Simulation summary

## Mo(110)–monoclinic HfO2(010)–Mo(110) junction with O added at an areal density of 5.6 nm⁻², O atom (bonded to 1 Ti at 1.92 Å, 1 Mo at 2.01 Å and 1 Hf at 2.05 Å; bonded to the added Ti; 1.9 Å into the monoclinic HfO2(010) from the electrode's outer plane) at Ti on Hf's site (3.2 Å into the monoclinic HfO2(010) from the electrode's outer plane) in a stack
LAK ΔSCF on r2SCAN geometries results
remark: atoms' shifts narrowly missed their lab check; one small model of the interface
core-level O 1s binding-energy shift (relative to the same atom without the defect): -0.01 eV

## SiO2 on 4H-SiC(11-20), O atom (bonded to 3 Si at 1.84 to 1.86 Å; 0.3 Å from the defect's centre; 2.5 Å into the 4H-SiC from the interface) at a C vacancy (charge +2; 2.2 Å into the 4H-SiC from the interface) in a stack
HSE06 ΔSCF results
remark: atoms' shifts narrowly missed their lab check; one small model of the interface; atoms move off their sites
core-level O 1s binding-energy shift (relative to the same atom without the defect): 2.38 eV

## alpha-quartz SiO2 [P3221], B on Si's site next to interstitial Cu, charge 0, atom: O with 1 B at 1.52 Å, 1 Si at 1.62 Å and 1 Cu at 2.04 Å, 1.5 Å from the defect
PBEsol ΔSCF on r2SCAN geometries results
remark: such values missed their lab check
core-level O 1s binding-energy shift (relative to the perfect crystal): -0.50 eV

## amorphous Al2O3 film with W(110) top and bottom electrodes and 6.2 × 10¹⁴ cm⁻² of extra oxygen, O atom (bonded to 1 Si at 1.66 Å and 3 Al at 1.96 to 2.05 Å; bonded to the added Si; 3.2 Å into the amorphous Al2O3 from the electrode's outer plane) at Si on Al's site (3.1 Å into the amorphous Al2O3 from the electrode's outer plane) in a stack
PBEsol ΔSCF on r2SCAN geometries results
remark: atoms' shifts narrowly missed their lab check; one small model of the interface; the stack has a lower, rebuilt form; includes a wider rearrangement of the stack; the shift's zero is unsure by a few tenths of an eV
core-level O 1s binding-energy shift (relative to the mean line 3 to 5.5 Å from the metal in the amorphous Al2O3 without the defect): 1.06 eV
initial-state part of the O 1s shift (relative to the mean line 3 to 5.5 Å from the metal in the amorphous Al2O3 without the defect): 1.34 eV
final-state (screening) part of the O 1s shift (relative to the mean line 3 to 5.5 Å from the metal in the amorphous Al2O3 without the defect): -0.28 eV